Calculated properties

tetragonal V₃Hf₃C₅N in P4/mmm by DFT-PBEsol (remark: doubtful) => spin polarization P close to the Fermi level 4.31 %
orthorhombic PbMn₄Ca₂Ge₃ in Amm2, on the lattice of Ba2Mn4PbGe3 by DFT-PBEsol => spin polarization P close to the Fermi level -16.15 %, maximum site-projected spin moment 2.481 Bohr magnetons
orthorhombic Pd₇Ni₂ in Fmmm by DFT-r2SCAN => spin polarization P close to the Fermi level -55.57 %
RhCu in R-3m, on the lattice of PtCu by BEEF-vdW => spin polarization P close to the Fermi level -25.65 %, maximum site-projected spin moment 0.404 Bohr magnetons
rhombohedral CrBaF₆ in R3̄m, at 4 GPa by DFT-r2SCAN => spin polarization P close to the Fermi level 100 %, maximum site-projected spin moment 1.772 Bohr magnetons
tetragonal CrTa₃ in P4/mmm, on the lattice of Ta3W by BLYP => spin polarization P close to the Fermi level -23.79 %, maximum site-projected spin moment 1.241 Bohr magnetons
trigonal MoTaS₃Te in P3m1, +2% biaxial strain in the (0001) plane by r2SCAN+D3(BJ) => spin polarization P close to the Fermi level -21.87 %, maximum site-projected spin moment 0.354 Bohr magnetons, energy difference ΔE with respect to the unstrained lattice 9.566 meV/atom, half-trace of the in-plane stress tensor (compression negative) 3.809 GPa
L12 NiPt₃, +2.25% shear strain between [110] and [001] by DFT-HSE06 (remark: doubtful) => spin polarization P close to the Fermi level 7.57 %
cubic NiIrZrZn in F4̄3m, on the lattice of MgZrIrNi by DFT-HSE06 (remark: doubtful) => spin polarization P close to the Fermi level 99.18 %, maximum site-projected spin moment 1.020 Bohr magnetons
tetragonal Co₃NbTi₄ in P4/mmm by r2SCAN+rVV10 => spin polarization P close to the Fermi level 27.68 %, maximum site-projected spin moment 1.395 Bohr magnetons
orthorhombic Co₄Eu₂AsP₃ in Amm2 by DFT-PBEsol => spin polarization P close to the Fermi level 59.30 %, shear modulus (VRH average) 76.59 GPa, polycrystalline Young's modulus (Hill) 186.0 GPa, maximum site-projected spin moment 6.622 Bohr magnetons, Poisson's ratio (Voigt–Reuss–Hill average) 0.214, polycrystalline longitudinal sound velocity 5.102 km/s
trigonal PdIrBaO₆ in P312, -0.8% biaxial strain in the (0001) plane by DFT-PBEsol => spin polarization P close to the Fermi level 3.78 %, maximum site-projected spin moment 1.021 Bohr magnetons, energy difference ΔE with respect to the unstrained lattice 0.939 meV/atom, half-trace of the in-plane stress tensor (compression negative) -1.521 GPa